Computed values

β-Si3N4, O-B pair (O(N)–B(Si)), charge -1, spin 1/2, on the N site with 3 Si at a mean 1.74 Å, about C1 symmetry; DD-PBE0 on HSE06 geometries (remark: this charge is never the stable one); total boron spin population 0.50 electrons; total nitrogen spin population 0.24 electrons; total oxygen spin population 0.01 electrons; total silicon spin population 0.26 electrons
h-BN (#194), H-H pair (H(i)–H(i)), at the measured lattice, charge -1, spin 1/2, about C2h symmetry; HSE06 hybrid DFT (remark: this charge is never the stable one); total boron spin population 0.38 electrons; total hydrogen spin population 0.41 electrons; total nitrogen spin population 0.21 electrons
4H-SiC (#186), N-B pair (N(C)–B(C)), 4H polytype, charge +1, spin 1/2, on the hexagonal site of C and the quasi-cubic site of C, about C1 symmetry; HSE06 hybrid DFT; total boron spin population 0.32 electrons; total carbon spin population 0.47 electrons; total nitrogen spin population 0.00 electrons; total silicon spin population 0.20 electrons
sinoite (Si2N2O), vacancy-B pair (V(O)–B(Si)), charge 0, spin 1/2, about C1 symmetry; HSE06 hybrid DFT; total boron spin population 0.02 electrons; total nitrogen spin population 0.27 electrons; total oxygen spin population 0.03 electrons; total silicon spin population 0.68 electrons
Si-I, Co-B pair (Co(i)–B(Si)), charge 0, spin 1, about C3v symmetry; HSE06 hybrid DFT; total boron spin population 0.06 electrons; total cobalt spin population 1.79 electrons; total silicon spin population 0.15 electrons
α-quartz SiO2, Cu-B pair (Cu(i)–B(Si)), charge +1, spin 1/2, about C1 symmetry; HSE06 hybrid DFT; total boron spin population 0.00 electrons; total copper spin population 0.76 electrons; total oxygen spin population 0.23 electrons; total silicon spin population 0.01 electrons
zinc-blende SiGe, vacancy-B pair (V(Si)–B(Si)), an ordered alloy, charge 0, spin 1/2, about Cs symmetry; DD-PBE0 on HSE06 geometries; total boron spin population 0.01 electrons; total germanium spin population 0.67 electrons; total silicon spin population 0.32 electrons
monoclinic HfO2 (P21/c), B on Hf's site, charge 0, spin 1/2, about C1 symmetry; r²SCAN on HSE06 geometries; total boron spin population 0.00 electrons; total hafnium spin population -0.03 electrons; total oxygen spin population 1.03 electrons
alpha-quartz GeO2 (P3121), B on Ge's site, charge +1, spin 1, about C1 symmetry; DD-PBE0 on HSE06 geometries (remark: a lower, rearranged state exists); total boron spin population -0.04 electrons; total germanium spin population -0.02 electrons; total oxygen spin population 2.06 electrons